crystal & method & Ti–C internuclear separation for the new bond in the first-listed product [Å] & first-product Mayer bond order for the newly created Ti–C bond & Hirshfeld charge of Ti in the first product [e] & length of the newly formed Al–Br bond in the second product [Å] & Mayer bond order between the newly bonded Al and Br atoms in the second product & Hirshfeld charge of the aluminum atom in the second product [e] \\
\hline
the gas-phase ligand exchange Ti(CH3)3Br + Al(CH3)3 → Ti(CH3)4 + Al(CH3)2Br & ωB97X-D3(BJ) & 2.06 & 1.09 & 0.56 & 2.27 & 1.12 & 0.55 \\